Computed values

Q: What does r2SCAN+rVV10 give for a (213) slab of PdAu3 [I4/mmm]?
A: The WF is 5.20 eV.

Task: estimate the r2SCAN+rVV10 result for a (103) slab of FeCo3Al2 [P4/mmm].
Answer: WF 4.96 eV

Q: What does r2SCAN+rVV10 give for a (021) slab of Pb6Se5 [C2/m]?
A: The WF is 3.52 eV.

Task: estimate the r2SCAN meta-GGA result for the (10-12) surface of AgVS2 [P63/mmc].
Answer: WF 4.99 eV

Task: estimate the r2SCAN meta-GGA result for the (311) surface of fcc Y [Fm-3m].
Answer: WF 2.98 eV
Experiment gives Y (hcp, P63/mmc) a work function of 3.1 eV (polycrystal).

Q: What does r2SCAN meta-GGA give for a (311) slab of TiVTc2 [Fm-3m]?
A: The WF is 3.81 eV.

Task: estimate the r2SCAN meta-GGA result for a (221) slab of CsCl-type TiTc.
Answer: WF 4.04 eV

Task: estimate the r2SCAN meta-GGA result for a (105) slab of Co7Al3 [P4/mmm].
Answer: WF 4.85 eV